Task: estimate the hybrid DFT (HSE06) result for Ga replacing Hf complexed with Ti replacing Hf in HfZrO4 in Pc (polar orthorhombic phase, Hf and Zr in alternate (001) planes, charge 0, spin 1/2, about C1 symmetry, nucleus: Hf with 7 O at 2.10 to 2.28 Å, 3.5 Å from the atom with the most spin) (remark: hardly checked against measurements for such a metal; a lower, rearranged state exists; the isotropic part lacks core polarization).
Answer: principal component of A(¹⁷⁷Hf) with the smallest absolute value -13.1 MHz, ¹⁷⁷Hf principal hyperfine coupling constant (middle by magnitude) -13.9 MHz and ¹⁷⁷Hf A-tensor eigenvalue of largest magnitude -14.7 MHz

Task: estimate the rev-vdW-DF2 result for an ordered monolayer of the amine C6H7N (R-NH2 → RNH2*, R = phenyl) on bare (100)-oriented copper surface (coverage 5.26 molecules nm⁻², 2 per surface cell) (remark: this kind of calculation missed its lab check; such tilts were far too large; not every molecule is bonded to the surface).
Answer: average inclination of the tails to the substrate normal 68.5 degrees

Q: What does r2SCAN ΔSCF on HSE06 geometries give for an O atom (bonded to 1 P at 1.64 Å and 1 Si at 1.64 Å with an angle of 152°; bonded to the added P; 0.7 Å into the Si from the interface) at a Si dangling bond (backed by two Si and one O) with P in place of the Si (charge 0; 1.1 Å into the Si from the interface) in a stack of SiO2 on Si(001) (remark: atoms' shifts narrowly missed their lab check; one small model of the interface)?
A: The EB(O 1s, with defect) − EB(O 1s, same atom without defect) is 0.19 eV.

Q: What does PBEsol ΔSCF on HSE06 geometries give for a P atom (bonded to 4 In at 2.60 to 2.69 Å; 2.6 Å from the defect's centre; 1.6 Å into the InP from the interface) at an In dangling bond (backed by two P and one O) (charge +1; 0.6 Å into the InP from the interface) in a stack of Al2O3/In-terminated InP(001) (remark: atoms' shifts narrowly missed their lab check; one small model of the interface; the defect has rebonded away from its first site)?
A: The EB(P 2p, with defect) − EB(P 2p, same atom without defect) is 0.58 eV, the P 2p binding-energy shift excluding final-state screening, vs. the same atom with no defect is 0.65 eV and the final-state contribution to the P 2p core-level shift relative to the same atom without the defect is -0.07 eV.

Task: estimate the RPBE ΔSCF on r2SCAN+rVV10 geometries result for an S atom (bonded to 4 W of the surface) of reacted COS (split into CO (on W) and S (on W)) on bare (110)-oriented tungsten surface (adsorbed at an areal density of 0.88/nm²) (remark: not checked against measurements; other products may be lower).
Answer: S 2p3/2 BE shift (after adding the work function of the surface without adsorbates, reference: S attached to C in COS vapor) -3.93 eV

Q: What does DFT (r2SCAN) give for an O atom (bonded to 1 In, 1 Ga and 2 Zn; 3.94 Å from the defect) at an O vacancy holding one H (charge +1; as H on metal; the missing O was bonded to 1 In and 2 Zn; nearest metals Zn at 1.9 Å, Zn at 1.9 Å, In at 2.8 Å, Ga at 3.2 Å and Ga at 3.4 Å) in a-InGaZnO (In:Ga:Zn = 1:1:2) (remark: not checked against measurements; a learned potential made the glass; without the cell's charged background, about 0.2 eV higher per unit of positive charge; with the core hole its sign may differ)?
A: The initial-state ΔBE(O 1s) vs. the O mean in the defect-free film is 0.14 eV and the initial-state contribution to the O 1s binding energy shift, referenced to the same atom with no defect present is -0.10 eV.

Q: What does rev-vdW-DF2//r2SCAN+rVV10 give for the reaction I(g) → I(surface) on initially bare Au(100), after adsorbing 0.7 I per nm² (1.34 nm² cell) (remark: r2SCAN+rVV10 missed its lab check)?
A: The average reaction energy from zero to this coverage is -2.39 eV.

Task: estimate the PBEsol on r2SCAN geometries result for the coherent twin boundary on (111) in AlSb in F-43m (a rotation twin).
Answer: −eΔφ across the fault, going toward the cation face (φ = electrostatic potential) 0.004 eV

Task: estimate the r2SCAN ΔSCF on r2SCAN+rVV10 geometries result for a surface Ni atom (bonded to 5 Si, and to Zn of the adsorbate; 0.1 Å below the adsorbate-free surface's top heavy atom) beside intact adsorbed ZnEt2 on pristine (010) facet of Pnma NiSi (smallest lattice constant b) (adsorbed at an areal density of 0.44/nm²) (remark: its lab check passed, but had no case like this; the thin slab distorts; the surface is metastable, as it has a lower form; its calibration, in a metal, may not carry over; at best metastable, as a reacted form is lower).
Answer: Ni 2p3/2 core-level binding energy relative to EF (calibrated against one experimental peak) 853.00 eV

Q: What does PBE0-D3(BJ)//ωB97X-D3(BJ) give for the reaction Cu(acac) + HI → CuH(acac)I in the gas phase (acac: acetylacetonate) (remark: the same calculation in ωB97M-V missed its lab check on transition metals' reaction enthalpies; a species has a lower, rearranged form; a species is a high-lying triplet, not what would really form)?
A: The ΔrH(298 K) is 62.1 kJ mol⁻¹.

Task: estimate the rev-vdW-DF2 result for an isolated Fe adatom on single-layer MoSe2 (remark: the same calculation in r2SCAN+rVV10 missed its lab check on metal adatoms).
Answer: adsorption energy relative to the free atom (negative = bound) -1.849 eV

Task: estimate the DD-r2SCAN result for S replacing C complexed with the C self-interstitial in 4H-SiC in P63mc (at a hexagonal (h) C lattice site, total spin moment 1 μB in the +1 charge state and 0 μB in the 0 charge state, a metastable rather than ground state in the 0 charge state) (remark: from an extrapolated curve; such barriers missed their lab check, and real ones can be far lower).
Answer: classical barrier to hole trapping by the defect in charge state 0, from configuration-coordinate curves 1.25 eV

Q: What does DD-r2SCAN give for Ga on As's site next to a vacancy of As in zinc-blende GaAs in F-43m (in its lowest form at each charge)?
A: The relaxation volume (charge state -1, electron reservoir at the VBM) is -5.2 Å3, the relaxation volume (charge state -1, electron reservoir at the CBM) is -23.5 Å3, the lowest (most negative or least positive) strain derivative of the formation energy among defect orientations, (001) biaxial tension, charge state -1, Fermi level at the valence band maximum is -17 meV/%, the largest (most positive) strain derivative of the formation energy among defect orientations, (001) biaxial tension, charge state -1, Fermi level at the valence band maximum is 67 meV/%, the strain derivative of the defect formation energy for uniaxial stress along [110] (tensile strain positive), charge state -1, EF at the VBM, minimum over defect orientations is -23 meV/% and the upper limit over orientations of the formation energy vs. tensile strain slope, uniaxial stress along [110], charge -1, Fermi energy at the valence band edge is 88 meV/%.

Q: What does PBEsol on r2SCAN geometries give for vacancy-mediated Fe diffusion in V2N in P-31m (V-site substitutional–vacancy pair, vacancy also on the V site) (remark: the same calculation in r2SCAN missed its lab check)?
A: The diffusion activation energy at constant vacancy concentration is 2.12 eV.

Task: estimate the PBEsol ΔSCF on r2SCAN+rVV10 geometries result for an As atom (bonded to 3 Pt of the surface) of reacted AsH3 (split into As (on Pt) and 3 × H (on Pt)) on bare Pt(111) (coverage 0.94 per nm²) (remark: not checked against measurements; other products may be lower).
Answer: EB(As 3d5/2) + Φ(adsorbate-free surface) − EB(As 3d5/2 of As bonded to 3 H in gas-phase AsH3) -1.94 eV

Q: What does RPBE give for CuBe in Pm-3m (fully relaxed (110)[1-11] shear deformation)?
A: The shear force per unit deformed area at 31.5% shear strain is 4.42 GPa.

Q: What does PBE0-D3(BJ)/SMD//B3LYP-D4 give for the aqueous cleavage of the Si-O bond of Si(OH)3-OSi(OH)3 (a cluster model of SiO2) by acid hydrolysis with H3O⁺ (6 further explicit waters, etchant at 1 mol/L, an alternative to the lowest path found, associative path) (remark: this method missed its lab check; probably too high, as the hydronium must stay beside the bond)?
A: The free energy of activation ΔG_act (25 °C, max. rise from reactants or any prior minimum) is 80.9 kJ mol⁻¹.

Q: What does rev-vdW-DF2 give for SiF2I adsorbed on the Si/Ti termination of Ti5Si3(0001) (remark: the program warned about an electronic state; some starts fell apart, so it may be short-lived)?
A: The net charge of the adsorbed species by Bader analysis is -0.84 e, the adsorption-induced work function shift Δφ for a surface area of 1.44 nm² per adsorbate is 0.13 eV and the highest harmonic vibrational frequency of the adsorbate is 750 cm⁻¹.

Q: What does RPBE//rev-vdW-DF2 give for Ru(CH3)F4* dissociation into RuF4* and CH3* on the Al/Ru-terminated RuAl(110) surface (remark: the barrier may be far too high, as the top wasn't joined to the reactant; no saddle, as the path falls straight to the products)?
A: The peak energy of the proposed reaction pathway with respect to the adsorbed reactant is 0.44 eV.

Q: What does LAK on r2SCAN geometries give for a Zn atom (bonded to 4 O; 2.81 Å from the defect) at an O vacancy (charge +2; the missing O was bonded to 2 In and 2 Zn; nearest metals In at 2.1 Å, Zn at 2.4 Å, In at 2.6 Å, Zn at 2.8 Å and Zn at 2.8 Å) in a-InGaZnO (In:Ga:Zn = 5:1:3) (remark: such values missed their lab check; a learned potential made the glass; includes a lasting rearrangement of the glass)?
A: The ⁶⁷Zn quadrupole coupling constant (C_Q) is 15.9 MHz.

Task: estimate the B3LYP-D4/C-PCM with 12 explicit outer waters result for the aqueous species Ba(C3H3O4)(H2O)8⁺ (capped square antiprismatic, singlet, ligand bound by 1 carboxyl O, protonated at carboxyl O; ligand, in any protonation state: malonate).
Answer: dav(Ba–O_carboxyl) 2.860 angstrom, mean barium–oxygen distance for inner-sphere water ligands 2.894 angstrom, count of donated hydrogen bonds to outer-sphere water 13 and number of H-bonds accepted by the solute from the outer waters 7

Task: estimate the r2SCAN+rVV10 result for an In adatom on Ag(100).
Answer: minimum adatom–Ag distance at the TS of the lowest-barrier hop 2.74 angstrom, height above the topmost atom of the clean surface at the saddle point of the lowest-barrier hop 2.24 angstrom, Bader charge at the saddle point of the lowest-barrier hop 0.37 e and absolute value of the Hirshfeld-projected spin moment on the adatom, easiest-hop TS 0.00 μB

Q: What does DD-r2SCAN + one-dimensional multiphonon theory with HSE06 coupling give for Ni on Ti's site in anatase TiO2 in I41/amd (net spin 2 μB at charge +2 and 1 μB at charge +1) (remark: the same atoms are lower as another defect; the host also self-traps holes; from an extrapolated curve; such values missed their lab check badly, and real capture can be far faster)?
A: The hole-capture cross section of the +1 charge state at 300 K, direct multiphonon process is 7.4e-17 cm².

Q: What does ωB97M-V/SMD//B3LYP-D4 give for aqueous Si–Br bond breaking by H2O with HF as promoter in SiH(SiH3)2–Br (cluster model for Si following halogen-based etching) (plus 3 explicit H2O, etchant conc. 1 M, proceeding associatively) (remark: this method missed its lab check; counts from a minimum that may not be reached; rough, as its top isn't a saddle)?
A: The gas-phase electronic contribution to the activation free energy at 25 °C is -44.5 kJ mol⁻¹, the solvation part of ΔG_act (continuum model, T = 25 °C) is 90.5 kJ mol⁻¹, the zero-point energy contribution to the Gibbs free energy of activation at 25 °C is -6.3 kJ mol⁻¹, the thermal enthalpy contribution to ΔG‡ at 25 °C is -0.6 kJ mol⁻¹ and the activation entropy term −TΔS‡ at 25 °C is -1.0 kJ mol⁻¹.

Task: estimate the DFT (r2SCAN) result for Cu substitution for Al at the Al-terminated θ-CuAl2(001) ∥ N-terminated WC-type TaN(0001) CSL interface (most strongly compressed Al site, area per antisite 1.08 nm², surface cells matched 3:15, θ = 15°, ε(TaN) = 0.1% and -3.7%) (remark: not checked against measurements; an idealized interface, with no sites tried inside the TaN).
Answer: ΔE_seg from a substitutional site in bulk CuAl2 (negative = attractive) 1.18 eV

Q: What does DD-r2SCAN give for a vacancy complexed with a F interstitial in Ge (charge-state-specific ground-state geometry)?
A: The (+1/0) donor level above the valence band is 0.04 eV, the pressure dependence of the (+1/0) level above EV, d(ET − EV)/dP is -10 meV/GPa and the d(EC − ET)/dp, +1/0 level is 59 meV/GPa.

Task: estimate the DFT (r2SCAN) result for S replacing O complexed with Sc replacing Hf in monoclinic HfO2 in P21/c (charge-state-specific ground-state geometry) (remark: not checked against measurements).
Answer: relaxation volume (charge state +3, electron reservoir at the VBM) 4.6 Å3, relaxation volume (charge state +3, electron reservoir at the CBM) 7.2 Å3, slope of defect formation energy vs. (001) biaxial tensile strain, charge state +3, Fermi level at VBM -223 meV/% and formation energy change per unit tensile strain under [100] uniaxial stress, q = +3, EF at the valence band maximum 18 meV/%

Q: What does r2SCAN+rVV10 with PBEsol's Born charges and ε∞ give for perovskite BaTiO3 with 1 C for Ti in 8 formula units (stress-free, space group R3m, pseudocubic axes a ≤ b ≤ c, single domain at 0 K and fixed strain) (remark: this method missed its lab check; functionals give different forms of the perovskite cell; the cell is polar, so this may be a frozen ferroelectric's response)?
A: The Tr(ε_static)/3 is 42.4, the a-axis static dielectric constant is 42.4, the total (electronic + ionic) dielectric constant along b is 42.4 and the c-axis static κ is 42.4.

Q: What does BEEF-vdW on rev-vdW-DF2 geometries give for an ordered monolayer of the aminosilane C10H17NSi (O-H* + R-SiMe2(NMe2) → O-SiMe2R* + HNMe2, R = phenyl) on hydroxylated wurtzite ZnO(0001), with 5.6 bridging OH per nm² (coverage 2.22 molecules nm⁻², 2 per surface cell) (remark: this kind of calculation missed its lab check; the polar slab has an unscreened field; such changes were mostly too negative)?
A: The change in work function after coating, taken as the vacuum-level step with band bending neglected is 0.70 eV.

Q: What does harmonic transition-state theory on optB88-vdW//rev-vdW-DF2 give for the surface reaction TaI5* → TaI4* + I* over Si-terminated TaSi2(10-12) with a preadsorbed I density of 6.5 per nm² (1.53 nm² surface supercell) (remark: the same calculation in rev-vdW-DF2 missed its lab check on clean surfaces' barriers; the surface itself rearranges; the search may have missed a lower arrangement of the layer; the barrier may be too low, as DFT didn't follow the whole path; may be too fast, as any rise to the separated fragments isn't counted)?
A: The log₁₀ of the reaction probability per gas-surface collision at 300 °C, without blocking by the layer is -7.6.

Q: What does r2SCAN molecular dynamics give for the recoil ejection of S from the surface of (110) surface of molybdenum, initially bare, with 10.7 sulfur atoms added per square nanometer (outermost S atom with 3 S-Mo bonds to the surface, 5.605 eV recoil along the outward surface normal, 0.84 nm² cell, 0 K, single trajectory)?
A: The peak pull-back force F_max(S) is 3.77 eV/Å, the sulfur height increase Δh at peak force is 0.61 angstrom, the emission angle with respect to the normal at the moment the sulfur escapes the surface is 3 degrees, the E_kin,∥(S) on clearing the surface is 0.00 eV, the kinetic energy of the substrate when S clears the surface is 0.35 eV and the largest substrate-atom displacement u_max at the instant the emitted S gets clear is 0.15 angstrom.

Task: estimate the harmonic transition-state theory on r2SCAN+rVV10//rev-vdW-DF2 result for CH3OH(ads) → CH2OH(ads) + H(ads) on MeCp-covered Rh(211) (1.7 MeCp/nm²) (1.78 nm² surface supercell) (remark: the same calculation in rev-vdW-DF2 missed its lab check on clean surfaces' barriers; the layer has a lower arrangement that the search missed; the slab's lower magnetic state isn't used).
Answer: log10 of the forward rate constant in s⁻¹ at 200 °C 7.9, log10 of the forward rate constant in s⁻¹ at 300 °C 8.6, log10 of the forward rate constant in s⁻¹ at 400 °C 9.1 and log10 of the reverse rate constant in s⁻¹ at 300 °C, per site at unit coverages 4.4